Calculated properties

Formula, Space group, Method, Electron effective mass [m_e]
Ag1 Lu1 S2, R-3m, LDA (VWN)+SOC, 0.56